crystal	symmetry	method	remark	E_form [eV/atom]
orthorhombic Ge2GaSb3Se8	C222	PBE	doubtful: it includes the strain energy of another functional's geometry	-0.1